ωB97M-V/SMD//B3LYP-D4 with no outer waters run on [In(NH3)3(H2O)3]³⁺ in aqueous solution, oct., spin mult. 1 finished: intrinsic atomic orbital (IAO) charge of the In atom = 1.68 e, IAO group charge q(NH₃), mean per ammine ligand = 0.26 e, average IAO charge per water ligand = 0.18 e, q_IAO(most positive H) = 0.441 e
ωB97M-V/SMD//B3LYP-D4 with no outer waters run on [In(C6H5N3)(H2O)5]³⁺ in aqueous solution, octahedral, singlet, ligand bound by 1 ring N, protonated at ring N; ligand, in any protonation state: benzotriazole finished: intrinsic atomic orbital (IAO) charge of the In atom = 1.70 e, intrinsic atomic orbital charge on the benzotriazole ligand = 0.32 e, average IAO charge per water ligand = 0.20 e, q_IAO(most positive H) = 0.449 e
ωB97M-V/SMD//B3LYP-D4 with no outer waters run on In(HO2)(OH)(H2O)4⁺ (aq), octahedral, singlet, ligand bound by 1 O, protonated at O; ligand, in any protonation state: peroxide finished: intrinsic atomic orbital (IAO) charge of the In atom = 1.62 e, Σq_IAO over the HO2 ligand = -0.60 e, average IAO charge per water ligand = 0.15 e, hydroxo ligand charge q(OH) from IAO population analysis = -0.61 e, q_IAO(most positive H) = 0.439 e
ωB97M-V/SMD//B3LYP-D4 with no outer waters run on [In(NH3)(OH)(H2O)4]2+ cation in aqueous media, oct., spin mult. 1 finished: intrinsic atomic orbital (IAO) charge of the In atom = 1.67 e, intrinsic atomic orbital charge on the ammonia ligand = 0.25 e, hydroxo ligand charge q(OH) from IAO population analysis = -0.61 e, average IAO charge per water ligand = 0.17 e, q_IAO(most positive H) = 0.442 e
ωB97M-V/SMD//B3LYP-D4 with no outer waters run on In(CH3N5)(OH)2(H2O)3⁺ (aq), distorted octahedral, singlet, ligand bound by 1 ring N, protonated at ring N; ligand, in any protonation state: 5-aminotetrazolate finished: intrinsic atomic orbital (IAO) charge of the In atom = 1.57 e, intrinsic atomic orbital charge on the 5-aminotetrazolate ligand = 0.22 e, average IAO charge per water ligand = 0.14 e, mean IAO charge of the hydroxo ligands = -0.61 e, q_IAO(most positive H) = 0.436 e
ωB97M-V/SMD//B3LYP-D4 with no outer waters run on aqueous [In(C5H5N)(H2O)5]³⁺, octahedral, singlet, ligand bound by 1 ring N; ligand, in any protonation state: pyridine finished: intrinsic atomic orbital (IAO) charge of the In atom = 1.71 e, intrinsic atomic orbital charge on the pyridine ligand = 0.32 e, average IAO charge per water ligand = 0.20 e, q_IAO(most positive H) = 0.448 e
ωB97M-V/SMD//B3LYP-D4 with no outer waters run on aqueous [In(HPO4)(H2O)5]⁺, octahedral, singlet, ligand bound by 1 phosphoryl O, protonated at phosphoryl O; ligand, in any protonation state: phosphate finished: intrinsic atomic orbital (IAO) charge of the In atom = 1.68 e, Σq_IAO over the HPO4 ligand = -1.44 e, average IAO charge per water ligand = 0.15 e, q_IAO(most positive H) = 0.447 e
ωB97M-V/SMD//B3LYP-D4 with no outer waters run on [In(C7H5O2)(H2O)5]2+ cation in aqueous media, octahedral, singlet, ligand bound by 1 carboxyl O; ligand, in any protonation state: benzoate finished: intrinsic atomic orbital (IAO) charge of the In atom = 1.71 e, intrinsic atomic orbital charge on the benzoate ligand = -0.58 e, average IAO charge per water ligand = 0.17 e, q_IAO(most positive H) = 0.448 e
ωB97M-V/SMD//B3LYP-D4 with no outer waters run on [In(HO2)3(H2O)3](aq), octahedral, singlet, ligand bound by 3 O, protonated at O ×3; ligand, in any protonation state: peroxide finished: intrinsic atomic orbital (IAO) charge of the In atom = 1.55 e, mean q_IAO per HO2 ligand = -0.62 e, average IAO charge per water ligand = 0.11 e, q_IAO(most positive H) = 0.432 e
ωB97M-V/SMD//B3LYP-D4 with no outer waters run on In(CH2N5)(CH3N5)(OH)(H2O)3⁺ (aq), octahedral, singlet, ligand bound by 2 ring N, protonated at ring N; ligand, in any protonation state: 5-aminotetrazolate finished: intrinsic atomic orbital (IAO) charge of the In atom = 1.54 e, Σq_IAO over the CH2N5 ligand = -0.59 e, Σq_IAO over the CH3N5 ligand = 0.23 e, average IAO charge per water ligand = 0.13 e, hydroxo ligand charge q(OH) from IAO population analysis = -0.58 e, q_IAO(most positive H) = 0.436 e
ωB97M-V/SMD//B3LYP-D4 with no outer waters run on [InI(H2O)5]2+ cation in aqueous media, oct., spin mult. 1 finished: intrinsic atomic orbital (IAO) charge of the In atom = 1.43 e, IAO-derived charge of ligand I = -0.34 e, average IAO charge per water ligand = 0.18 e, q_IAO(most positive H) = 0.445 e
ωB97M-V/SMD//B3LYP-D4 with no outer waters run on [In(C2H3O2)(H2O)5]2+ cation in aqueous media, octahedral, singlet, ligand bound by 1 carboxyl O; ligand, in any protonation state: acetate finished: intrinsic atomic orbital (IAO) charge of the In atom = 1.71 e, intrinsic atomic orbital charge on the acetate ligand = -0.57 e, average IAO charge per water ligand = 0.17 e, q_IAO(most positive H) = 0.448 e
ωB97M-V/SMD//B3LYP-D4 with no outer waters run on [In(HP2O7)(OH)(H2O)3]⁻ anion in water, octahedral, singlet, ligand bound by 2 phosphoryl O, protonated at phosphoryl O; ligand, in any protonation state: pyrophosphate finished: intrinsic atomic orbital (IAO) charge of the In atom = 1.58 e, Σq_IAO over the HP2O7 ligand = -2.28 e, average IAO charge per water ligand = 0.11 e, hydroxo ligand charge q(OH) from IAO population analysis = -0.62 e, q_IAO(most positive H) = 0.439 e
ωB97M-V/SMD//B3LYP-D4 with no outer waters run on aqueous [In(CH4N2O)(H2O)5]³⁺, octahedral, singlet, ligand bound by 1 carbonyl O; ligand, in any protonation state: urea finished: intrinsic atomic orbital (IAO) charge of the In atom = 1.74 e, intrinsic atomic orbital charge on the urea ligand = 0.26 e, average IAO charge per water ligand = 0.20 e, q_IAO(most positive H) = 0.451 e
ωB97M-V/SMD//B3LYP-D4 with no outer waters run on [In(NCS)(H2O)5]2+ cation in aqueous media, octahedral, singlet, ligand bound by 1 N; ligand, in any protonation state: thiocyanate finished: intrinsic atomic orbital (IAO) charge of the In atom = 1.70 e, Σq_IAO over the NCS ligand = -0.65 e, average IAO charge per water ligand = 0.19 e, q_IAO(most positive H) = 0.447 e
ωB97M-V/SMD//B3LYP-D4 with no outer waters run on In(C6H4O2)(H2O)4⁺ (aq), octahedral, singlet, ligand bound by 2 phenolic O; ligand, in any protonation state: catecholate finished: intrinsic atomic orbital (IAO) charge of the In atom = 1.65 e, intrinsic atomic orbital charge on the catecholate ligand = -1.35 e, average IAO charge per water ligand = 0.18 e, q_IAO(most positive H) = 0.446 e
ωB97M-V/SMD//B3LYP-D4 with no outer waters run on [In(C2H7NO)(H2O)4]³⁺ in aqueous solution, octahedral, singlet, ligand bound by 1 alcohol OH and 1 amine N, protonated at coordinated alcohol O; ligand, in any protonation state: ethanolamine finished: intrinsic atomic orbital (IAO) charge of the In atom = 1.70 e, intrinsic atomic orbital charge on the ethanolamine ligand = 0.50 e, average IAO charge per water ligand = 0.20 e, q_IAO(most positive H) = 0.450 e
ωB97M-V/SMD//B3LYP-D4 with no outer waters run on aqueous [In(C3H2O4)(H2O)4]⁺, octahedral, singlet, ligand bound by 2 carboxyl O; ligand, in any protonation state: malonate finished: intrinsic atomic orbital (IAO) charge of the In atom = 1.67 e, intrinsic atomic orbital charge on the malonate ligand = -1.41 e, average IAO charge per water ligand = 0.19 e, q_IAO(most positive H) = 0.446 e
ωB97M-V/SMD//B3LYP-D4 with no outer waters run on In(C8H5O4)(OH)(H2O)4⁺ (aq), octahedral, singlet, ligand bound by 1 carboxyl O, protonated at carboxyl O; ligand, in any protonation state: phthalate finished: intrinsic atomic orbital (IAO) charge of the In atom = 1.62 e, intrinsic atomic orbital charge on the phthalate ligand = -0.53 e, average IAO charge per water ligand = 0.13 e, hydroxo ligand charge q(OH) from IAO population analysis = -0.61 e, q_IAO(most positive H) = 0.441 e
ωB97M-V/SMD//B3LYP-D4 with no outer waters run on [In(C2H4NO2)(H2O)4]2+ cation in aqueous media, octahedral, singlet, ligand bound by 1 O on N and 1 carbonyl O, protonated at amide N; ligand, in any protonation state: acetohydroxamate finished: intrinsic atomic orbital (IAO) charge of the In atom = 1.68 e, intrinsic atomic orbital charge on the acetohydroxamate ligand = -0.44 e, average IAO charge per water ligand = 0.19 e, q_IAO(most positive H) = 0.450 e
ωB97M-V/SMD//B3LYP-D4 with no outer waters run on aqueous [In(C2H7NO)2(H2O)2]³⁺, distorted octahedral, singlet, ligand bound by 2 alcohol OH and 2 amine N, protonated at coordinated alcohol O ×2; ligand, in any protonation state: ethanolamine finished: intrinsic atomic orbital (IAO) charge of the In atom = 1.62 e, mean intrinsic atomic orbital charge per ethanolamine ligand = 0.50 e, average IAO charge per water ligand = 0.19 e, q_IAO(most positive H) = 0.447 e
ωB97M-V/SMD//B3LYP-D4 with no outer waters run on [In(C3H2O4)(OH)(H2O)3](aq), octahedral, singlet, ligand bound by 2 carboxyl O; ligand, in any protonation state: malonate finished: intrinsic atomic orbital (IAO) charge of the In atom = 1.60 e, intrinsic atomic orbital charge on the malonate ligand = -1.46 e, average IAO charge per water ligand = 0.16 e, hydroxo ligand charge q(OH) from IAO population analysis = -0.62 e, q_IAO(most positive H) = 0.438 e